r2SCAN+rVV10 gives the (11-22) surface of CaGa5 (P6/mmm) a surface energy per unit area of 0.6 J m⁻². r2SCAN gives the (101) surface of SrAg2GeSe4 (I-4) a surface energy per unit area of 0.2 J m⁻². r2SCAN gives the (10-10) facet of Co2AlSi2 (P-3m1) (no spin) a surface energy per unit area of 1.9 J m⁻². r2SCAN gives the (110) facet of Sr6Ga7O16 (I-43d) a surface energy per unit area of 0.9 J m⁻².